DFT results

At the r2SCAN+D3(BJ) level, a 2D sheet of TiCl<sub>2</sub> [Fmm2] (1 monolayer) shows a valence band maximum below the vacuum level of 4.35 eV.
At the HSE06 level, the (110) surface plane of Cu<sub>2</sub>HgGeSe<sub>2</sub>Te<sub>2</sub> [Fmm2] (t<sub>film</sub> = 8.9 Å) shows a calculated bandgap of 0.36 eV.